Calculated properties

| Compound | Case | Theory | Remark | Result |
|---|---|---|---|---|
| protonolysis reaction Ti(OH)Cl3(g) + H2O(g) → Ti(OH)2Cl2(g) + HCl(g) | - | ωB97X-D3(BJ) | - | activation entropy at 298 K and 1 bar relative to the separated reactants on the singlet surface -162.0 J/(mol K); zero-point energy of the singlet transition state relative to the separated reactants -4.8 kJ/mol |
| C dangling bond (backed by three C, a C on a Si site of the top layer) with added S near the interface of SiO2 on the polar faces of 4H-SiC (model 4) | at a depth of 1.1 Å in 4H-SiC, measured from interface 1 between its Si face (0001) and SiO2 | HSE06 | one site in one model; the site was built around H, so may be tight; a lower structure may be missing; its depth differs with its charge; not checked against measurements | passivation reaction energy (negative if exothermic) exchanging atoms with orthorhombic S8 (Fermi level at mid-gap of 4H-SiC) 0.87 eV; passivation reaction energy (negative if exothermic) from H2S, releasing H2 (Fermi level at mid-gap of 4H-SiC) 1.29 eV |